An N atom (in C4H12HfN2; bonded to 2 C and Hf, and to Hf of the surface) of the adsorbed product of the step O-H* + O-Hf(NMe2)3* → (O)2Hf(NMe2)2* + HNMe2 (earlier: Hf(NMe2)4 binds at O-H and loses NMe2 as HNMe2) on amorphous HfO2 with 6.7 OH per nm² (coverage 0.84 per nm²) was studied in PBEsol ΔSCF on r²SCAN+rVV10 geometries (remark: not checked against measurements; one small patch, and a learned potential made the glass; the product may have lower forms), where its core-level N 1s binding-energy shift (relative to N bonded to 2 C and Hf in gaseous Hf(NMe2)4) equals -0.74 eV.